DFT results

- AgMgBeAlTe4 (No. 7): a search for surface states (r2SCAN+rVV10) (remark: may differ on a face or cut of like energy) surface band gap (semilocal DFT) 2.47 eV
- TlGaSe2-type TlInS2: a search for surface states (r2SCAN) surface band gap (semilocal DFT) 2.06 eV
- GaPO4 (No. 61): a search for surface states (r2SCAN) surface band gap (semilocal DFT) 5.13 eV
- Ag2Cu2MgCdSi2Te8 (No. 1): a search for surface states (r2SCAN+rVV10) surface band gap (semilocal DFT) 1.15 eV
- ZnBe3Se4 (No. 8): a search for surface states (r2SCAN+rVV10) (remark: may differ on a face or cut of like energy) surface band gap (semilocal DFT) 2.61 eV
- InPO4 (No. 62): a search for surface states (r2SCAN) surface band gap (semilocal DFT) 2.78 eV
- SnO(SO4) (No. 15): a search for surface states (r2SCAN) surface band gap (semilocal DFT) 3.16 eV
- BeSi4O9 (No. 5): a search for surface states (r2SCAN) (remark: may differ on a face or cut of like energy; a learned potential puts a cut that couldn't be used 0.95 J/m² lower) surface band gap (semilocal DFT) 2.19 eV